Au on Si's site with added H near the HfO₂/SiO₂/Si₀.₇₅Ge₀.₂₅(001) interface, with Si₀.₇₅Ge₀.₂₅ strained to Si, 3.0 Å below interface 1 on the Si₀.₇₅Ge₀.₂₅ side, top SiO₂/Si₀.₇₅Ge₀.₂₅(001) interface
functional: r2SCAN
remark: one site in one model; not checked against measurements
binding energy of H relative to a free H atom (positive if bound), charge state 0 before and after binding: 2.16 eV
binding energy of H relative to a free H atom (positive if bound), charge state -1 before and after binding: 1.90 eV
binding energy of H relative to a free H atom (positive if bound), charge state -2 before and after binding: 1.88 eV
hydrogen binding energy referenced to the free atom (Fermi energy at the Si₀.₇₅Ge₀.₂₅ valence-band maximum, positive if favourable): 2.16 eV
H removal energy referenced to the free atom at E_F = (E_c + E_v)/2 of Si₀.₇₅Ge₀.₂₅ (positive if bound): 1.99 eV
binding energy relative to an isolated H atom with the Fermi level at the conduction band minimum of Si₀.₇₅Ge₀.₂₅ (positive = bound): 1.90 eV

Ge on Ga's site with added H near the interface of amorphous HfO2 on amorphous InGaZnO4, 2.9 Å into the amorphous InGaZnO4 from interface 1
functional: HISS
remark: one site in one model; not checked against measurements
E_bind of H (isolated-atom reference, positive = stable against loss of the atom), E_F at the amorphous InGaZnO₄ VBM: 5.95 eV
H binding energy with E_F at midgap of a-InGaZnO₄ (free-atom reference, positive = bound): 4.17 eV

an N vacancy with added H near the interface of Al2O3 on GaN(0001), 0.9 Å into the GaN from interface 2, the N face, (000-1), of GaN against Al2O3
functional: r2SCAN
remark: one site in one model; includes a wider rearrangement of the stack; the passivant doesn't stay bonded at the defect; an unsure charge correction; not checked against measurements
H removal energy referenced to the free atom at E_F = (E_c + E_v)/2 of GaN (positive if bound): 2.24 eV

V_O with added H near the a-HfO₂/a-Al₂O₃ interface, 5.5 Å deep in a-HfO₂, measured from interface 1
functional: HISS
remark: one site in one model; a lower structure may be missing; the passivant doesn't stay bonded at the defect; includes a wider rearrangement of the stack; an unsure charge correction; not checked against measurements
E_bind of H (isolated-atom reference, positive = stable against loss of the atom), E_F at the amorphous HfO₂ VBM: 6.08 eV
H binding energy with E_F at midgap of a-HfO₂ (free-atom reference, positive = bound): 2.90 eV